Simulation summary

BaMnIrAs2 (I-4m2), (100) surface, 7.9 Å film by HSE (remark: not the ground state; doubtful) => work function Φ 3.19 eV
Au8Ge(1 1 0) slab (I4/mmm), 18.5 Å slab by EV93 => work function Φ 4.21 eV
AgIn4(1 0 0) slab (I4/m), 6.9 Å slab by GGA-PBEsol => work function Φ 4.15 eV
RhCo4Ga5(1 1 0) slab (P4/mmm), 8.2 Å slab by r²SCAN (remark: doubtful) => work function Φ 4.76 eV
ThSi2 (P6/mmm), (11-20) surface, 12.3 Å film by GGA-PBEsol => work function Φ 3.73 eV
Ti6Bi2N (P-3m1), (0001) surface, 14.4 Å film by vdW-DF2 => work function Φ 4.20 eV
Ru2PtNiAl4 (R-3m), (11-20) surface, 8.4 Å film by GGA-PBEsol => work function Φ 4.95 eV
CoNi4Cu3(11-20) slab (P3m1), 3.7 Å slab by HSE => work function Φ 4.25 eV
Au6AgIn2, (100)-oriented slab, ~9 Å thick, outermost In replaced by Cu by r²SCAN => work function Φ 4.72 eV
Ti2FePt(1 1 0) slab (P4/mmm), 8.1 Å slab by mBEEF => work function Φ 4.38 eV
In3Se4(1 1 0) slab (C2/m), 11.4 Å slab by GGA-PBEsol => work function Φ 4.64 eV
Sr2MgAu(1 1 0) slab (P4/mmm), 8.1 Å slab by r²SCAN+SOC => work function Φ 2.54 eV
MnNi2Al3(1 1 0) slab (P4/mmm), 5.9 Å slab by GGA-PBEsol => work function Φ 4.78 eV
PdAu2Cu2Zn2, (001)-oriented slab, ≈12-Å-thick layer with the outermost Au substituted by Cd, indices in the ordered crystal's lattice basis by GGA-PBEsol => work function Φ 4.10 eV
L12 TiIr3(3 1 1) slab (Pm-3m), 5.8 Å slab by vdW-DF-C09 => work function Φ 4.36 eV
Mg3PdGa2Al3(10-10) slab (P-62m), 11.9 Å slab by GGA-PBEsol => work function Φ 4.01 eV
ScNbSi (P4/nmm), (100) surface, 9.6 Å film by r²SCAN+rVV10 => work function Φ 3.84 eV
FeCoPt2(1 0 0) slab (I4/mmm), 9.4 Å slab by r²SCAN => work function Φ 4.91 eV
La3Zn2Al(1 1 0) slab (P4/mmm), 13.0 Å slab by HSE => work function Φ 3.06 eV
SrPd2InSi (P4/nmm), (100) surface, 8.7 Å film by rev-vdW-DF2 => work function Φ 3.81 eV
MgLaY, (100)-oriented slab, thickness: approx. 8 Å by HSE (remark: doubtful: this k-mesh is coarse for a metal) => work function Φ 2.99 eV
ZrTiAs (I4/mmm), (100) surface, 3.7 Å film by DFT-LDA => work function Φ 3.92 eV
Mg3In2Ga, (010)-oriented slab, thickness ≈ 14 Å, indexed as {110} in the underlying tetragonal cell, Pb substituted for the outermost Ga by HISS => work function Φ 3.84 eV
Ca3AgGa3Sn2(10-10) slab (P-62m), 18.8 Å slab by MS-B86bl => work function Φ 3.04 eV